| formula | symmetry | method | remark | enthalpy of formation [eV/atom] | observed |
|---|---|---|---|---|---|
| ordered CsTa0.5Nb0.5O3 | Pmm2 | GGA-PBEsol | - | -2.60 | - |
| zirconium(IV) silicate | P2_1/m | GGA-PBE | doubtful: it includes the strain energy of another functional's geometry | -2.90 | ZrSiO4 (zircon, I41/amd): formation enthalpy = -2033.4 kJ/mol (298 K) |
| GeBiSbS4 | I-4m2 | GGA-PBE | - | -0.19 | - |
| sodium lanthanum titanate | I-42m | GGA-PBEsol | - | -3.15 | - |
| ordered Ni2In0.5Ga0.5 | P-6m2 | GGA-PBE | doubtful: it includes the strain energy of another functional's geometry | -0.09 | - |
| CdMg4Se5 | I-4m2 | PBE+D3(BJ) | doubtful: it includes the strain energy of another functional's geometry | -1.05 | - |
| ordered Mg0.75Cd0.25F2 | Pm-3m | GGA-PBE | - | -3.05 | - |
| In5SbAs4 | I-4m2 | r²SCAN | - | -0.35 | - |